Calculated properties

A N vacancy complexed with H at an interstitial site (V_N–H_i) in β-silicon nitride (charge -3, Cs symmetry, local vibrational mode: the highest of 2, mainly a stretch of Si-H) was studied in PBEsol at r²SCAN's lattice, where its harmonic wavenumber ν̃ equals 1642 cm⁻¹.
Within rev-vdW-DF2, the band of the symmetric Si-H stretch of SiH2 bonded to Si (one mode per cell) at the reacting site after the step Si2H6(g) → Si2H5* + H* (at the two atoms of one dimer (bare Si and bare Ge)) on clean, 2×1-reconstructed (001) face of silicon (2.4 nm² per periodic cell) (remark: the product may have lower forms) is found to have a band position (harmonic approximation) of 2114 cm⁻¹.
Within DFT-PBEsol, the band of the antisymmetric deformation of CH3 bonded to C (4 modes per cell) at the reacting site after the step O-H* + Hf(MeCp)2Me(OMe) → O-Hf(MeCp)2(OMe)* + CH4 on α-cristobalite SiO2(101) with a single-silanol density of 4.9 nm⁻² (1.6 nm² per periodic cell) (remark: such values missed their lab check in r2SCAN+rVV10; the product may have lower forms) is found to have an intensity-weighted band center in the harmonic approximation of 1416 cm⁻¹.
Within DFT-r2SCAN, C on O's site next to Si on Al's site in α-Al2O3 (R-3c) (charge -3, C1 symmetry, local vibrational mode: the 2nd highest of 2) (remark: its lab check passed, but had no case like this) is found to have a harmonic wavenumber ν̃ of 964 cm⁻¹, a harmonic wavenumber for ²⁸Si → ³⁰Si isotopic substitution at the Si atom of the defect of 963 cm⁻¹ and a harmonic frequency with ¹³C substituted for ¹²C at the defect C atom of 937 cm⁻¹.
The band of the bend of OH bonded to two Hf (the lower in wavenumber of 2 such; 2 modes per cell) at the reacting site before the step O-H* + WF6 → O-WF5* + HF on hydroxylated m-HfO2(-111) surface (OH coverage: 2.3 nm⁻² terminal, 2.3 nm⁻² bridging) (1.3 nm² per periodic cell) was studied in DFT-PBEsol (remark: such values missed their lab check in r2SCAN+rVV10), where its intensity-weighted band center in the harmonic approximation equals 1015 cm⁻¹.
N at the O position complexed with N at the O position (NO–NO) in cuprite copper(I) oxide (charge -1, D2d symmetry, local vibrational mode: the 2nd highest of 3, 2-fold degenerate) was studied in HSE06 at r²SCAN's lattice (remark: its lab check passed, but had no case like this), where its harmonic wavenumber ν̃ equals 697 cm⁻¹.
Within DFT-PBEsol, substitutional Si complexed with H at an interstitial site (Si_Ge–H_i) in diamond-cubic germanium (at the measured lattice, charge -1, C3v symmetry, local vibrational mode: the 2nd highest of 3, a bend or wag of H across its bond to Si, 2-fold degenerate) (remark: the cell may be too small) is found to have a harmonic vibrational frequency (64-site supercell, single k-point) of 759 cm⁻¹.
Within DFT-r2SCAN, a N-on-Ga antisite defect (NGa) in wurtzite gallium(III) nitride (charge +1, C3v symmetry, local vibrational mode: the highest of 5, 2-fold degenerate) (remark: may lie within the host's longitudinal optical band) is found to have a harmonic wavenumber ν̃ of 772 cm⁻¹, a harmonic vibrational frequency ω calculated with the smaller number of displacements used for comparing DFT functionals of 776 cm⁻¹ and a harmonic LVM frequency (defect nitrogen as ¹⁵N instead of ¹⁴N) of 762 cm⁻¹.